| crystal | system | functional | remark | net reaction energy including product desorption, from separated reactants to separated products [eV] | reaction energy ΔE, separated reactants → adsorbed products (before desorption) [eV] | desorption energy of the gaseous product [eV] |
|---|---|---|---|---|---|---|
| hydroxylated bixbyite Y2O3(111) surface with a bridging OH density of 3.1 nm⁻² | reaction OH* + aniline → NHPh* + H2O (surface group's replacement), slab model with a 1.94 nm² lateral cell | rev-vdW-DF2//r2SCAN+rVV10 | not checked against measurements; the product isn't quite the equation's | 0.78 | -0.49 | 1.27 |